DFT results

[hybrid DFT (HSE06)] MgAl2SiAs4 in I-42m: formation enthalpy = -0.50 eV per atom